Calculations on an ordered monolayer of the alcohol C4H10O (R-OH → RO* + H*, R = butyl, H* on a surface anion) on bare TiO$_{2}$(110) in the rutile structure (coverage 2.61 molecules nm⁻², 1 per surface cell) with r²SCAN+rVV10 on rev-vdW-DF2 geometries (remark: this kind of calculation missed its lab check; sensitive to the slab's thickness; such changes were mostly too negative) yield a vacuum level shift ΔE$_{vac}$ on coating, excluding band bending of -1.42 eV. With BEEF-vdW on rev-vdW-DF2 geometries, we obtain for an ordered monolayer of the carboxylic acid C3H6O2 (R-COOH → RCOO* + H*, R = ethyl, H* on a surface anion) on bare GaN(10-10) (3.04 molecules per nm², 1 per cell) (remark: this kind of calculation missed its lab check; such changes were mostly too negative) a vacuum level shift ΔE$_{vac}$ on coating, excluding band bending of -1.49 eV.